Compound & Functional & Remark & E_f vs. CH4(g), NH3(g), SiH4(g), HF(g) and H2(g) [eV] \\
\hline
surface-bound SiFN(CH3)2 on silicon-terminated C54-TiSi2(111) & RPBE//rev-vdW-DF2 & the same calculation in rev-vdW-DF2 missed its lab check & 1.06 \\